| Crystal | Symmetry | Functional | KR (300 K, MLIP) [GPa] | expt. |
|---|---|---|---|---|
| Ru3Ir2ZnSi4 | C2/m | a learned potential, Reuss's bound at 300 K, on a structure that the potential relaxed and DFT didn't | 258.8 | - |
| PbO2 | P2/m | a learned potential, Reuss's bound at 300 K, on a structure that the potential relaxed and DFT didn't | 37.5 | PbO2 (III): bulk modulus = 223 GPa |
| TaNi2Te2 | Pnma | a learned potential, Reuss's bound at 300 K, on a structure that the potential relaxed and DFT didn't | 41.2 | - |